Simulation summary

* gas-phase silylation Ru(C2H5)Cp(CO)2 + SiH4 → Ru(C2H5)(SiH3)(CO)2 + CpH: ωB97X-V distance between the newly bonded Ru and Si atoms in the first product 2.32 Å, Mayer's bond order for the new ruthenium-silicon bond in the first-listed product 1.02, Hirshfeld charge q(Ru) in the first product 0.24 e
* the gas-phase silylation Ru(CH3)Cp(CO)2 + SiH4 → Ru(SiH3)(CH3)(CO)2 + CpH: ωB97X-D3(BJ) distance between the newly bonded Ru and Si atoms in the first product 2.29 Å, Mayer's bond order for the new ruthenium-silicon bond in the first-listed product 1.05, Hirshfeld charge q(Ru) in the first product 0.33 e, length of the newly formed H–C bond in the second product 1.11 Å, MBO of the newly formed H–C bond in product 2 0.92
* gas-phase silylation Ru(CH3)Cp(CO)2 + SiH4 → Ru(SiH3)Cp(CO)2 + CH4: ωB97X-D3(BJ) distance between the newly bonded Ru and Si atoms in the first product 2.36 Å, Mayer's bond order for the new ruthenium-silicon bond in the first-listed product 0.90, Hirshfeld charge q(Ru) in the first product 0.25 e, length of the newly formed H–C bond in the second product 1.10 Å, MBO of the newly formed H–C bond in product 2 1.00
* gas-phase silylation Ru(EtCp)(dmpd) + SiH4 → Ru(SiH3)(dmpd) + EtCpH, EtCpH: 1-ethylcyclopentadiene, dmpd: 2,4-dimethylpentadienyl: ωB97X-D3(BJ) distance between the newly bonded Ru and Si atoms in the first product 2.38 Å, Mayer's bond order for the new ruthenium-silicon bond in the first-listed product 0.92, Hirshfeld charge q(Ru) in the first product 0.33 e, length of the newly formed H–C bond in the second product 1.11 Å, MBO of the newly formed H–C bond in product 2 0.92